Simulation summary

compound; symmetry; theory; remark; result
hexagonal Mo3N; No. 187; PET-MAD-S 1.6 (machine-learned potential); without LO-TO splitting; maximum zone-center phonon frequency (no LO-TO splitting) 534 1/cm
tetragonal K2AgOBr; No. 123; DFT (PBEsol); -; average electron effective mass 0.34 m₀